Relaxed structures from a DFT study of a Si dangling bond (backed by two Si and one Ge, a model of the Pb1 centre) near the interface of SiO2 on Si0.75Ge0.25(001) strained to Si

They can include metastable forms and reference structures, such as a clean host or a free molecule. Learned potentials proposed many of the starting structures, and made any amorphous part.

A reaction's end (ClGe20H7O70Si113), relaxed in r2SCAN:
211
Lattice="10.8886 0 0 0 10.8886 0 0.5327 0.1803 30.2467" pbc="T T T"
O 2.805 8.222 0.131
O 8.316 2.731 0.233
Si 4.412 4.122 0.635
Si 1.647 7.126 0.574
Si 3.933 9.339 0.606
Si 1.286 1.31 0.7
Si 7.448 7.405 0.746
Si 9.145 9.124 0.739
Si 7.25 1.581 0.756
Si 9.426 3.807 0.819
Si 2.806 5.434 1.819
Si 5.573 8.229 1.926
Si 2.831 0.068 1.951
Si 8.31 5.551 1.955
Si 0.094 8.225 1.957
Si 5.686 2.786 2.054
Si 8.293 10.872 2.087
Si 0.037 2.637 2.156
Si 4.191 6.802 3.238
Si 4.209 1.429 3.316
Si 1.491 4.1 3.297
Si 1.465 9.587 3.324
Si 6.993 4.181 3.389
Si 9.69 6.833 3.361
Si 6.842 9.579 3.392
Si 9.607 1.312 3.507
Si 2.86 8.203 4.634
Si 2.864 2.79 4.692
Ge 0.13 5.439 4.741
Ge 5.519 5.478 4.727
Si 8.285 8.216 4.694
Ge 5.5 0.05 4.775
Si 8.303 2.789 4.769
Ge 0.118 10.852 4.825
Ge 1.509 1.429 6.136
Si 4.173 4.113 6.14
Ge 1.518 6.871 6.108
Ge 6.927 6.874 6.128
Si 4.14 9.533 6.123
Ge 6.915 1.445 6.159
Si 9.652 4.096 6.166
Si 9.594 9.513 6.172
Si 5.531 2.792 7.532
Si 11.001 2.758 7.54
Si 2.847 5.485 7.519
Si 8.288 5.468 7.505
Si 5.526 8.229 7.51
Si 10.987 8.19 7.513
Si 2.833 10.909 7.518
Si 8.272 10.921 7.527
Si 4.169 1.421 8.862
Si 9.618 1.404 8.894
Si 1.491 4.11 8.873
Si 6.935 4.118 8.879
Si 9.625 6.84 8.868
Si 4.179 6.87 8.887
Si 1.46 9.551 8.869
Si 6.889 9.577 8.878
Ge 10.97 5.439 10.247
Si 8.268 8.217 10.21
Ge 5.504 0.061 10.267
Si 2.86 2.787 10.253
Si 8.28 2.776 10.274
Ge 5.551 5.478 10.255
Si 2.829 8.238 10.261
Ge 10.972 10.897 10.271
Ge 1.498 1.42 11.649
Ge 1.48 6.824 11.644
Si 9.57 9.532 11.639
Ge 6.882 1.449 11.701
Si 4.211 4.113 11.669
Si 9.623 4.104 11.686
Ge 6.932 6.88 11.665
Si 4.13 9.614 11.678
Si 11.019 2.769 13.031
Si 2.894 5.479 13.031
Si 10.895 8.13 12.973
Si 5.535 8.289 12.986
Si 8.223 10.885 13.019
Si 5.514 2.816 13.143
Si 8.27 5.465 13.055
Si 2.807 10.963 13.114
Si 9.59 1.396 14.3
Si 4.202 6.96 14.343
Si 1.34 9.493 14.27
Si 1.573 4.077 14.376
Si 9.582 6.818 14.443
Si 6.86 9.569 14.431
Si 4.172 1.447 14.536
Si 6.929 4.186 14.497
Si 10.816 10.774 15.595
Ge 11.075 5.458 15.705
Si 2.76 8.28 15.663
Si 8.348 2.772 15.762
Ge 5.659 5.765 15.803
Si 8.224 8.204 15.797
Ge 5.617 0.126 15.889
Si 3.045 3.001 15.946
O 1.108 0.724 16.375
Si 10.256 3.605 16.913
Si 1.692 6.707 17.013
Si 4.074 4.727 17.105
Si 3.949 9.722 17.055
Si 9.294 9.785 17.092
Si 7.276 1.323 17.258
O 2.372 2.554 17.43
Ge 6.796 7.198 17.432
Si 0.888 1.9 17.459
O 2.866 5.724 17.574
O 8.114 10.808 17.594
H 3.041 10.635 17.798
O 6.157 2.177 18.151
O 0.934 7.33 18.307
O 4.765 4.339 18.538
O 9.932 9.159 18.479
O 8.561 2.012 18.623
Si 5.249 8.59 18.579
O 0.479 1.17 18.854
H 8.475 2.936 18.924
Si 6.047 3.523 19.044
Cl 10.539 4.163 18.962
O 7.425 4.45 19.002
O 9.358 6.638 19.035
Si 10.505 7.775 19.11
Si 7.857 6.046 19.277
H 8.768 1.463 19.417
O 5.924 9.813 19.469
O 4.643 7.554 19.722
Si 11.08 1.074 20.429
O 5.828 3.116 20.582
O 10.971 8.037 20.641
O 9.451 0.956 20.74
O 7.702 6.235 20.9
Si 5.675 10.324 20.984
O 0.814 10.586 21.001
O 4.752 0.747 21.084
O 0.729 2.38 21.16
O 3.297 2.88 21.308
Si 4.514 7.618 21.339
Si 4.777 2.306 21.504
O 7.126 10.724 21.57
O 1.597 4.827 21.743
O 3.007 7.174 21.738
Si 11.002 9.282 21.664
O 4.919 9.132 21.793
Si 1.85 3.22 21.947
Si 8.66 10.999 21.915
O 9.454 9.608 22.045
O 5.501 6.609 22.12
Si 7.003 6.079 22.358
Si 2.36 5.967 22.603
O 7.025 4.535 22.864
O 5.31 2.495 23.021
O 0.905 8.97 23.023
O 8.755 0.964 23.267
O 3.557 5.182 23.36
O 1.695 2.728 23.471
O 7.681 6.966 23.54
O 1.401 6.544 23.766
Si 6.273 3.494 23.858
H 2.116 3.217 24.186
Si 0.692 7.918 24.23
O 10.025 7.626 24.432
Si 8.145 1.207 24.739
O 7.293 2.58 24.71
O 5.408 4.347 24.927
Si 3.99 5.108 24.907
Si 8.56 7.185 24.887
O 7.225 10.811 25.145
O 4.109 6.583 25.54
O 2.811 4.224 25.591
O 1.301 8.501 25.589
O 9.399 1.411 25.735
O 8.652 5.786 25.717
O 7.982 8.367 25.847
O 5.466 8.845 25.949
H 2.773 10.525 25.985
Si 6.918 9.559 26.141
O 0.787 2.73 26.407
Si 4.578 7.671 26.648
Si 2.129 9.392 26.657
Si 10.19 2.244 26.868
Si 2.07 3.588 26.88
O 9.348 3.599 27.184
Si 8.964 5.179 27.19
O 3.272 8.397 27.277
O 3.139 2.616 27.596
O 6.965 10.186 27.643
O 5.303 4.168 27.658
O 10.207 6.027 27.833
O 5.436 6.848 27.758
O 1.117 9.966 27.784
O 5.407 1.459 27.949
O 1.672 4.805 27.853
O 10.381 1.208 28.104
O 7.628 5.36 28.075
Si 4.598 2.825 28.254
Si 6.043 5.457 28.337
Si 6.178 0.239 28.705
Si 0.575 5.567 28.761
Si 11.045 10.782 28.8
O 9.926 9.771 29.404
O 1.345 6.79 29.487
O 5.11 10.207 29.505
H 7.701 7.357 29.555
O 7.231 0.944 29.699
O 4.453 3.114 29.842
O 10.875 4.509 29.821
O 5.773 5.382 29.938
H 2.333 2.446 29.961
O 0.984 0.357 30.101

A reaction's end (ClGe20H7O70Si113), relaxed in r2SCAN:
211
Lattice="10.8886 0 0 0 10.8886 0 0.5327 0.1803 30.2467" pbc="T T T"
O 2.812 8.216 0.146
O 8.323 2.726 0.248
Si 4.405 4.129 0.641
Si 1.652 7.122 0.588
Si 3.938 9.336 0.615
Si 1.28 1.306 0.707
Si 9.145 9.121 0.745
Si 7.25 1.579 0.763
Si 9.433 3.8 0.836
Si 7.451 7.398 0.758
Si 2.806 5.432 1.838
Si 5.577 8.222 1.938
Si 2.828 0.06 1.958
Si 8.314 5.544 1.968
Si 0.095 8.221 1.966
Si 5.683 2.785 2.056
Si 8.291 10.867 2.095
Si 0.041 2.629 2.175
Si 4.211 1.421 3.322
Si 1.495 4.092 3.314
Si 4.197 6.794 3.253
Si 1.47 9.576 3.336
Si 6.995 4.17 3.399
Si 9.695 6.825 3.374
Si 6.847 9.57 3.404
Si 9.609 1.299 3.518
Si 2.865 8.192 4.649
Si 2.87 2.779 4.704
Ge 5.524 5.466 4.74
Si 8.29 8.207 4.707
Ge 5.502 0.041 4.786
Si 8.306 2.777 4.781
Ge 0.133 5.429 4.758
Ge 0.122 10.84 4.836
Ge 1.514 1.415 6.146
Ge 1.527 6.856 6.125
Ge 6.935 6.861 6.141
Si 4.146 9.52 6.138
Ge 6.921 1.431 6.174
Si 4.181 4.098 6.153
Si 9.655 4.081 6.18
Si 9.602 9.499 6.186
Si 5.537 2.777 7.547
Si 2.857 5.466 7.536
Si 8.292 5.453 7.519
Si 5.534 8.213 7.525
Si 10.993 8.174 7.528
Si 2.837 10.894 7.531
Si 8.282 10.906 7.542
Si 11.008 2.741 7.553
Si 4.176 1.401 8.874
Si 9.628 1.389 8.914
Si 1.502 4.087 8.889
Si 6.936 4.107 8.896
Si 4.192 6.85 8.906
Si 9.636 6.819 8.881
Si 1.466 9.535 8.885
Si 6.903 9.557 8.892
Si 8.277 8.19 10.226
Si 2.869 2.76 10.271
Si 8.288 2.768 10.285
Ge 10.984 5.42 10.261
Ge 5.558 5.46 10.289
Si 2.838 8.219 10.272
Ge 5.516 10.93 10.275
Ge 10.979 10.875 10.295
Ge 1.514 1.39 11.674
Ge 6.889 1.439 11.703
Si 4.207 4.088 11.696
Si 9.633 4.091 11.701
Ge 1.494 6.805 11.659
Ge 6.954 6.856 11.699
Si 9.577 9.498 11.658
Si 4.152 9.584 11.683
Si 11.02 2.747 13.035
Si 10.908 8.098 12.998
Si 5.541 8.259 13.011
Si 8.222 10.866 13.012
Si 2.891 5.458 13.062
Si 8.306 5.454 13.1
Si 2.835 10.918 13.126
Si 5.532 2.801 13.159
Si 9.605 1.348 14.285
Si 1.385 9.433 14.286
Si 1.534 4.073 14.393
Si 4.232 6.912 14.378
Si 6.87 9.559 14.439
Si 4.175 1.431 14.539
Si 6.947 4.169 14.519
Si 9.615 6.812 14.511
Si 10.886 10.759 15.57
Si 8.339 2.698 15.744
Si 2.76 8.184 15.703
Ge 11.06 5.406 15.819
Si 8.257 8.253 15.823
Si 3.023 2.992 15.902
Ge 5.719 5.762 15.852
Ge 5.545 10.931 15.913
O 1.159 0.77 16.308
Si 10.164 3.53 16.969
Si 4.154 4.618 17.086
Si 1.765 6.593 17.118
Si 3.898 9.647 17.105
Si 9.406 9.809 17.103
Si 7.256 1.188 17.158
Si 0.89 1.902 17.433
O 2.358 2.595 17.407
Ge 6.858 7.239 17.457
O 2.972 5.62 17.649
O 8.347 10.952 17.651
H 2.983 10.576 17.816
O 4.898 3.942 18.365
O 1.039 7.235 18.422
O 10.049 9.11 18.442
O 6.758 2.048 18.45
Si 5.278 8.587 18.603
O 0.474 1.147 18.802
Cl 10.139 3.897 19.028
O 7.404 4.582 19.035
Si 6.25 3.446 19.091
O 9.443 6.613 19.095
Si 10.587 7.752 19.156
Si 7.902 6.117 19.329
O 5.92 9.855 19.445
O 4.721 7.537 19.746
Si 11.002 1.15 20.376
O 5.871 3.151 20.62
O 9.397 1.088 20.693
O 11.004 8.092 20.681
O 7.679 6.366 20.924
O 4.707 0.802 21.03
Si 5.657 10.391 20.957
O 0.757 10.678 20.985
O 0.741 2.454 21.066
O 3.313 2.975 21.262
Si 4.551 7.655 21.362
Si 4.773 2.352 21.488
O 7.084 10.822 21.558
O 1.58 4.888 21.726
O 3.029 7.216 21.716
Si 10.961 9.378 21.662
Si 8.631 0.222 21.844
O 4.91 9.193 21.765
Si 1.855 3.266 21.888
O 9.399 9.694 21.97
H 10.524 5.072 22.242
O 5.515 6.672 22.189
Si 7.029 6.128 22.397
H 9.419 4.07 22.572
Si 2.362 6.03 22.588
O 9.671 4.991 22.686
O 6.964 4.571 22.868
O 5.262 2.515 23.023
O 0.842 9.085 23.04
O 8.732 1.031 23.235
O 1.679 2.754 23.404
O 3.529 5.222 23.361
O 7.658 7.015 23.6
O 1.385 6.635 23.714
Si 6.229 3.517 23.857
H 2.077 3.239 24.135
Si 0.68 7.997 24.221
O 10.028 7.688 24.478
Si 8.122 1.232 24.714
O 7.255 2.598 24.701
O 5.364 4.354 24.939
Si 3.957 5.131 24.909
Si 8.572 7.209 24.919
O 7.224 10.821 25.128
O 2.769 4.243 25.576
O 4.082 6.598 25.556
O 1.341 8.552 25.569
O 9.373 1.442 25.717
O 8.659 5.814 25.754
O 7.991 8.388 25.89
O 5.468 8.854 25.944
H 2.794 10.577 26.034
Si 6.919 9.576 26.136
O 0.773 2.725 26.401
Si 4.577 7.688 26.651
Si 2.144 9.425 26.667
Si 10.171 2.25 26.861
Si 2.049 3.595 26.869
O 9.348 3.61 27.204
Si 8.959 5.19 27.215
O 3.281 8.424 27.291
O 3.127 2.633 27.587
O 6.951 10.215 27.636
O 5.289 4.182 27.667
O 1.651 4.806 27.85
O 5.435 6.861 27.761
O 1.113 9.97 27.794
O 10.19 6.035 27.885
O 5.387 1.472 27.968
O 10.357 1.201 28.089
O 7.618 5.356 28.1
Si 4.58 2.84 28.258
Si 6.033 5.468 28.344
Si 6.169 0.252 28.709
Si 0.573 5.564 28.781
Si 11.031 10.786 28.797
O 9.92 9.769 29.412
O 1.357 6.78 29.503
O 5.114 10.209 29.519
H 7.703 7.347 29.568
O 7.227 0.952 29.704
O 4.431 3.13 29.848
O 10.896 4.5 29.85
O 5.756 5.396 29.948
H 2.335 2.442 29.974
O 0.96 0.372 30.104

A reaction's end (ClGe20H7O70Si113), relaxed in r2SCAN:
211
Lattice="10.8886 0 0 0 10.8886 0 0.5327 0.1803 30.2467" pbc="T T T"
O 2.811 8.228 0.13
O 8.33 2.736 0.244
Si 1.654 7.132 0.576
Si 3.937 9.35 0.6
Si 1.282 1.337 0.721
Si 4.423 4.127 0.666
Si 7.458 7.411 0.744
Si 9.153 9.13 0.735
Si 7.26 1.591 0.768
Si 9.442 3.812 0.824
Si 2.812 5.444 1.83
Si 2.832 0.073 1.949
Si 5.581 8.238 1.918
Si 8.322 5.558 1.952
Si 0.102 8.231 1.958
Si 5.699 2.788 2.073
Si 8.305 10.876 2.088
Si 0.047 2.658 2.181
Si 4.204 6.81 3.237
Si 4.214 1.427 3.319
Si 1.502 4.115 3.314
Si 1.475 9.589 3.324
Si 7.01 4.187 3.394
Si 9.7 6.836 3.362
Si 6.851 9.582 3.39
Si 9.618 1.312 3.51
Si 2.871 8.205 4.632
Si 2.875 2.792 4.695
Ge 5.532 5.482 4.724
Si 8.292 8.218 4.691
Ge 5.507 0.048 4.777
Si 8.315 2.788 4.77
Ge 0.136 5.447 4.752
Ge 0.129 10.852 4.825
Ge 1.52 1.427 6.135
Si 4.188 4.114 6.135
Ge 1.533 6.874 6.109
Ge 6.939 6.873 6.128
Si 4.149 9.529 6.124
Ge 6.925 1.444 6.156
Si 9.66 4.09 6.169
Si 9.605 9.511 6.168
Si 5.541 2.791 7.528
Si 11.013 2.754 7.54
Si 2.863 5.483 7.514
Si 8.293 5.46 7.504
Si 5.535 8.223 7.509
Si 10.996 8.187 7.509
Si 2.839 10.903 7.516
Si 8.285 10.919 7.522
Si 4.181 1.414 8.85
Si 9.63 1.399 8.893
Si 1.508 4.107 8.864
Si 6.934 4.117 8.882
Si 9.644 6.822 8.857
Si 4.191 6.863 8.89
Si 1.464 9.546 8.868
Si 6.905 9.57 8.867
Si 2.872 2.777 10.238
Ge 10.995 5.432 10.244
Si 8.281 8.195 10.186
Ge 5.519 10.943 10.249
Si 8.293 2.779 10.263
Ge 5.551 5.47 10.274
Si 2.832 8.229 10.254
Ge 10.975 10.884 10.278
Ge 1.512 1.416 11.636
Si 9.572 9.491 11.627
Ge 6.9 1.443 11.676
Si 4.195 4.098 11.677
Si 9.642 4.098 11.676
Ge 1.493 6.819 11.655
Ge 6.961 6.871 11.662
Si 4.144 9.604 11.652
Si 11.015 2.743 13.018
Si 10.902 8.115 12.99
Si 5.539 8.274 12.959
Si 8.219 10.85 12.979
Si 5.541 2.811 13.115
Si 2.875 5.454 13.059
Si 8.324 5.478 13.057
Si 2.828 10.954 13.086
Si 9.615 1.306 14.25
Si 4.25 6.924 14.325
Si 1.372 9.488 14.251
Si 1.494 4.079 14.4
Si 6.842 9.568 14.408
Si 4.179 1.457 14.495
Si 6.978 4.171 14.452
Si 9.612 6.818 14.505
Si 2.767 8.22 15.601
Si 10.864 10.744 15.611
Si 8.347 2.672 15.656
Ge 5.767 5.768 15.779
Si 8.217 8.258 15.791
Si 3.032 3.01 15.864
Ge 11.006 5.386 15.853
Ge 5.518 10.944 15.886
O 1.099 0.742 16.403
Si 10.101 3.472 16.988
Si 4.161 4.69 16.993
Si 1.75 6.667 17.005
Si 7.224 1.225 17.108
Si 3.879 9.64 17.065
Si 9.327 9.802 17.103
O 2.441 2.525 17.356
Si 0.931 1.939 17.48
O 3.06 5.802 17.49
Ge 6.838 7.247 17.456
O 8.298 10.983 17.631
H 2.96 10.558 17.784
O 1.013 7.437 18.239
O 4.879 4.076 18.326
O 6.71 2.122 18.381
O 9.849 9.049 18.47
O 9.654 3.535 18.596
Si 5.219 8.569 18.597
H 8.752 3.822 18.834
O 0.517 1.298 18.904
O 9.51 6.455 19.047
Si 6.165 3.48 19.072
O 7.401 4.574 19.12
Si 10.56 7.716 19.086
H 10.896 4.208 19.323
Cl 1.272 4.618 19.321
Si 7.921 6.146 19.333
O 5.841 9.834 19.46
O 4.64 7.516 19.73
Si 10.945 1.145 20.441
O 5.733 3.165 20.575
O 11.002 8.029 20.608
O 9.327 1.01 20.668
O 7.763 6.395 20.941
Si 5.582 10.356 20.979
O 0.701 10.63 20.953
O 4.675 0.795 21.067
O 0.59 2.399 21.29
Si 4.469 7.615 21.347
O 3.206 2.924 21.35
Si 4.695 2.351 21.508
Si 10.928 9.304 21.601
O 7.025 10.73 21.591
O 2.989 7.065 21.722
O 4.777 9.166 21.753
Si 8.589 11.006 21.821
O 9.353 9.581 21.893
Si 1.773 3.15 22.088
O 5.531 6.704 22.146
O 1.48 4.759 22.168
Si 7.027 6.165 22.382
O 7.016 4.602 22.833
Si 2.382 5.961 22.753
O 5.28 2.554 23.006
O 0.814 9.011 22.976
O 8.768 0.878 23.229
O 3.653 5.223 23.426
O 1.778 2.469 23.552
O 7.716 7.015 23.58
Si 6.294 3.524 23.819
O 1.554 6.702 23.921
H 2.203 2.959 24.263
Si 0.717 8.037 24.255
O 10.079 7.631 24.504
O 7.344 2.585 24.601
Si 8.167 1.197 24.684
Si 8.596 7.221 24.928
O 5.481 4.331 24.966
Si 4.059 5.088 24.971
O 7.222 10.838 25.154
O 2.866 4.188 25.613
O 4.169 6.549 25.631
O 1.302 8.763 25.556
O 9.414 1.431 25.689
O 8.648 5.815 25.746
O 8.017 8.41 25.878
O 5.488 8.852 25.98
H 2.896 10.644 26.127
Si 6.933 9.588 26.155
O 0.793 2.741 26.411
Si 4.598 7.688 26.694
Si 2.18 9.497 26.694
Si 10.187 2.251 26.843
Si 2.075 3.594 26.891
O 9.345 3.605 27.173
Si 8.955 5.183 27.206
O 3.265 8.411 27.267
O 3.118 2.625 27.652
O 5.255 4.217 27.692
O 6.972 10.222 27.654
O 1.665 4.834 27.831
O 5.449 6.9 27.841
O 10.188 6.03 27.871
O 1.176 10.024 27.851
O 5.414 1.498 27.961
O 10.358 1.211 28.08
O 7.614 5.346 28.091
Si 4.587 2.85 28.283
Si 6.036 5.482 28.375
Si 6.176 0.269 28.71
Si 0.577 5.571 28.768
Si 11.038 10.816 28.815
O 9.933 9.777 29.402
O 1.349 6.791 29.497
O 5.103 10.231 29.501
H 7.716 7.357 29.554
O 7.226 0.96 29.717
O 10.906 4.496 29.829
O 4.463 3.119 29.876
H 2.341 2.461 29.98
O 5.792 5.386 29.98
O 0.915 0.423 30.144

A reaction's end (ClGe20H7O70Si113), relaxed in HSE06:
211
Lattice="10.8886 0 0 0 10.8886 0 0.5327 0.1803 30.2467" pbc="T T T"
O 2.82 8.206 0.175
O 8.322 2.726 0.278
Si 1.662 7.112 0.61
Si 3.943 9.328 0.64
Si 1.284 1.292 0.721
Si 4.41 4.135 0.652
Si 7.25 1.577 0.778
Si 7.462 7.394 0.787
Si 9.155 9.121 0.763
Si 9.435 3.795 0.86
Si 2.819 5.433 1.86
Si 2.823 0.045 1.978
Si 8.318 5.538 1.991
Si 0.1 8.212 1.98
Si 5.584 8.216 1.956
Si 5.681 2.78 2.065
Si 8.293 10.864 2.107
Si 0.048 2.62 2.187
Si 4.209 1.416 3.328
Si 1.503 4.084 3.322
Si 4.203 6.793 3.27
Si 6.995 4.162 3.409
Si 9.7 6.821 3.387
Si 1.471 9.563 3.352
Si 6.853 9.566 3.414
Si 9.612 1.294 3.528
Si 2.874 2.774 4.712
Si 2.869 8.186 4.661
Si 8.295 8.203 4.713
Ge 5.503 0.037 4.791
Si 8.309 2.772 4.786
Ge 0.14 5.422 4.764
Ge 5.528 5.46 4.751
Ge 0.122 10.832 4.844
Ge 1.531 6.848 6.133
Ge 6.939 6.856 6.146
Si 4.149 9.516 6.144
Ge 1.517 1.41 6.151
Ge 6.924 1.426 6.177
Si 4.183 4.092 6.159
Si 9.658 4.075 6.184
Si 9.603 9.493 6.193
Si 5.54 2.773 7.549
Si 8.298 5.447 7.52
Si 2.861 5.459 7.541
Si 5.536 8.21 7.527
Si 10.996 8.169 7.529
Si 2.841 10.888 7.533
Si 8.285 10.9 7.544
Si 11.009 2.737 7.555
Si 4.179 1.397 8.871
Si 9.629 1.385 8.911
Si 1.505 4.081 8.888
Si 6.941 4.101 8.893
Si 4.194 6.846 8.904
Si 9.638 6.814 8.879
Si 1.469 9.528 8.881
Si 6.906 9.552 8.891
Si 8.28 8.185 10.219
Si 2.873 2.755 10.265
Si 8.29 2.763 10.28
Ge 10.988 5.417 10.255
Ge 5.562 5.455 10.282
Si 2.839 8.215 10.267
Ge 5.52 10.926 10.271
Ge 10.981 10.869 10.288
Si 9.579 9.492 11.649
Ge 1.518 1.384 11.664
Ge 6.892 1.435 11.7
Si 4.21 4.083 11.686
Si 9.633 4.088 11.691
Ge 1.497 6.8 11.656
Ge 6.956 6.853 11.691
Si 4.151 9.581 11.674
Si 11.021 2.744 13.018
Si 10.909 8.097 12.99
Si 5.538 8.256 12.997
Si 8.227 10.857 13.002
Si 5.531 2.798 13.15
Si 8.307 5.449 13.087
Si 2.898 5.451 13.051
Si 2.837 10.912 13.117
Si 9.611 1.345 14.266
Si 1.389 9.431 14.277
Si 1.536 4.067 14.372
Si 4.233 6.908 14.364
Si 6.867 9.553 14.421
Si 4.173 1.427 14.526
Si 6.947 4.168 14.502
Si 9.61 6.81 14.495
Si 10.883 10.756 15.553
Si 8.34 2.691 15.713
Si 2.764 8.178 15.689
Ge 11.063 5.403 15.786
Ge 5.722 5.763 15.84
Si 8.243 8.243 15.805
Si 3.016 2.986 15.885
Ge 5.544 10.925 15.895
O 1.149 0.746 16.319
Si 10.164 3.524 16.929
Si 7.256 1.19 17.131
Si 4.149 4.614 17.065
Si 1.762 6.586 17.097
Si 3.903 9.64 17.091
Si 9.393 9.804 17.069
Si 0.884 1.899 17.42
O 2.351 2.587 17.383
Ge 6.857 7.235 17.458
O 2.968 5.615 17.624
O 8.343 10.95 17.616
H 2.986 10.57 17.794
O 4.9 3.943 18.34
O 6.764 2.063 18.412
O 1.024 7.225 18.392
O 10.042 9.099 18.397
Si 5.276 8.59 18.603
O 0.459 1.176 18.8
Cl 10.12 3.908 18.975
O 7.393 4.588 19.038
Si 6.247 3.448 19.071
O 9.439 6.623 19.114
Si 10.585 7.759 19.133
Si 7.902 6.116 19.337
O 5.908 9.863 19.44
O 4.724 7.55 19.753
Si 10.994 1.186 20.374
O 5.861 3.137 20.592
O 11.025 8.132 20.64
O 9.395 1.126 20.708
O 7.677 6.358 20.93
Si 5.652 10.403 20.949
O 4.692 0.804 21.022
O 0.752 10.717 20.982
O 0.737 2.494 21.051
O 3.309 2.987 21.249
Si 4.56 7.67 21.368
Si 4.763 2.354 21.469
O 7.079 10.845 21.536
Si 10.957 9.405 21.631
O 1.587 4.906 21.741
O 3.043 7.226 21.722
Si 8.625 0.233 21.834
O 4.916 9.207 21.765
Si 1.857 3.284 21.882
O 9.39 9.703 21.919
H 10.515 5.054 22.229
O 5.529 6.701 22.2
Si 7.033 6.133 22.405
H 9.447 4.025 22.585
Si 2.365 6.052 22.598
O 9.672 4.951 22.682
O 6.939 4.581 22.875
O 5.252 2.519 23
O 0.82 9.108 23.016
O 8.726 0.998 23.247
O 1.685 2.753 23.389
O 3.523 5.245 23.379
O 7.683 7.005 23.606
O 1.385 6.673 23.708
Si 6.211 3.512 23.847
H 2.069 3.235 24.127
Si 0.679 8.035 24.21
O 10.034 7.721 24.497
Si 8.11 1.227 24.716
O 7.241 2.588 24.675
O 5.34 4.325 24.94
Si 3.947 5.124 24.922
Si 8.584 7.223 24.929
O 7.211 10.827 25.152
O 1.357 8.612 25.537
O 2.751 4.245 25.581
O 4.092 6.582 25.58
O 9.357 1.46 25.716
O 8.689 5.838 25.773
O 7.982 8.398 25.89
O 5.464 8.846 25.967
H 2.818 10.605 26.079
Si 6.908 9.579 26.153
O 0.77 2.715 26.413
Si 4.57 7.681 26.668
Si 2.148 9.443 26.671
Si 10.163 2.251 26.863
Si 2.04 3.593 26.876
O 9.354 3.619 27.209
Si 8.967 5.199 27.229
O 3.267 8.418 27.285
O 3.127 2.646 27.595
O 5.3 4.177 27.683
O 6.932 10.217 27.651
O 5.421 6.857 27.784
O 1.103 9.967 27.793
O 1.632 4.796 27.858
O 10.188 6.034 27.924
O 5.372 1.472 28.003
O 10.343 1.188 28.08
O 7.615 5.367 28.094
Si 4.575 2.848 28.275
Si 6.034 5.468 28.356
Si 6.162 0.254 28.732
Si 0.573 5.554 28.806
Si 11.026 10.785 28.798
O 9.928 9.768 29.433
O 1.374 6.756 29.53
H 7.718 7.334 29.6
O 5.121 10.211 29.553
O 7.225 0.954 29.719
O 4.416 3.152 29.858
O 10.9 4.496 29.878
H 2.371 2.427 30.009
O 5.769 5.391 29.959
O 0.961 0.386 30.093
